Within r²SCAN, the (10-11) surface of delafossite CuRhO2 (R-3m) is found to have a surface energy of 1.70 J/m². Within GGA-PBE, hexagonal CeZrRe$_4$ (P6$_3$mc, #186) is found to have a volume of 18.4 Å³ per atom.